Computed values

Calculations on tetragonal aluminum niobate (I4<sub>1</sub>md, tetragonal) with HSE06 yield a computed minimum vertical gap between the valence and conduction bands of 3.76 eV, a crystal density of 4.97 g cm⁻³ and a ΔE vs. competing phases of 77 meV per atom.
Calculations on orthorhombic CaSn<sub>2</sub>O<sub>5</sub> (Cmcm, orthorhombic) with HSE06 yield a computed minimum vertical gap between the valence and conduction bands of 3.29 eV and a computed energy gap including spin-orbit interaction of 3.23 eV.
With r2SCAN+rVV10, we obtain for Cu2CdSiSe4 (Pmn21) a formation energy of the most stable exchange antisite pair of 0.34 eV.
Calculations on monoclinic Ni<sub>4</sub>TiGeO<sub>8</sub> (Cm, monoclinic) with r2SCAN+U yield a computed bandgap of 1.79 eV.